| Crystal | Symmetry | Theory | Remark | net magnetization [Bohr magnetons per atom] |
|---|---|---|---|---|
| V3GaH2 | Ama2 | r2SCAN meta-GGA | - | 0.00 |
| monoclinic V$_{2}$OBr$_{4}$ | C2/c | r2SCAN+U+rVV10 | - | 0.00 |
| MnMoTeO6 | P21212 | r2SCAN+U+rVV10 | - | 0.00 |
| orthorhombic CuCoFeO$_{4}$ (copper cobalt iron oxide) | Imma | r2SCAN+U | - | 0.56 |
| rhombohedral Cu$_{3}$SnS$_{5}$ (copper tin sulfide) | R3m | DFT (PBEsol) | - | 0.00 |
| orthorhombic Fe$_{2}$O(AsO$_{4}$) | Pnnm | r2SCAN+U | - | 0.00 |
| tetragonal ordered In$_{0.5}$Ga$_{0.5}$Te | I4/mcm | DFT (PBEsol) | - | 0.00 |
| tetragonal SrTa$_{2}$O$_{6}$ (strontium tantalum oxide) | P4/mmm | r2SCAN+U | - | 0.00 |
| K2Na4Te3 | I4/mmm | r2SCAN meta-GGA | - | 0.00 |
| Pt3PbBiS2 | R-3m | r2SCAN meta-GGA | - | 0.00 |
| potarite (PdHg) | P4/mmm | r2SCAN meta-GGA | - | 0.00 |
| monoclinic CoMnPN$_{3}$ | P2$_{1}$ | r2SCAN+rVV10 | the magnetic order is undecided | 0.33 |
| Rb2LiCrI6 | P-3m1 | r2SCAN+rVV10 | - | 0.00 |
| tetragonal LiTl$_{2}$AgTe$_{2}$ (lithium thallium silver telluride) | P-4m2 | r2SCAN+rVV10 | - | 0.00 |
| orthorhombic Er$_{4}$Y$_{3}$Ir$_{2}$Po$_{2}$ | Imm2 | r2SCAN meta-GGA | 4f moments left out | 0.00 |
| orthorhombic Sc(OH)$_{2}$Br | Pnma | r2SCAN+rVV10 | - | 0.00 |